Simulation summary

- Cr2MoO9 (#123): MACE-MPA-0 (machine-learned potential) lowest optical phonon at the zone centre (negative if imaginary) -382.7 cm⁻¹
- Al4Eu (#139): PET-OMat-S (machine-learned potential) volume 21 Å³ per atom